Simulation summary

With PBEsol, we obtain for breithauptite (NiSb) (P6₃/mmc, no. 194) (uniaxial [0001] strain of -2%) a density of states within about 0.2 eV of the Fermi energy of 0.530 states/eV per atom, a mean Fermi velocity ⟨vF⟩ of 5.906 10⁵ m/s, an energy relative to the unstrained structure of 3.217 meV atom⁻¹ and a uniaxial stress (tension positive) of -2.928 GPa.